First-principles data

Q: What does HSE06-D3(BJ) on r2SCAN+rVV10 geometries give for one HF molecule on free-standing graphene with a six-atom hole (one ring) whose 6 rim atoms are replaced by O (remark: r2SCAN+rVV10 missed its lab check on the few such cases measured; partly strain, at r2SCAN+rVV10's lattice constant)?
A: The barrier to pass through the sheet from its physisorption well is 0.168 eV.

Task: estimate the RPBE-D3(0) on r2SCAN+rVV10 geometries result for one He atom on free-standing monolayer h-BN with a triangular nine-atom hole (six B and three N) whose 9 rim atoms each carry one H (remark: r2SCAN+rVV10 missed its lab check on the few such cases measured; partly strain, at r2SCAN+rVV10's lattice constant; this method shows no barrier at that structure).
Answer: barrier to pass through the sheet from its physisorption well -0.008 eV

Q: What does RPBE-D3(0) on r2SCAN+rVV10 geometries give for one CO2 molecule on free-standing monolayer h-BN with a triangular nine-atom hole (six B and three N) whose 9 rim atoms each carry one H (remark: r2SCAN+rVV10 missed its lab check on the few such cases measured; partly strain, at r2SCAN+rVV10's lattice constant)?
A: The barrier to pass through the sheet from its physisorption well is 0.148 eV.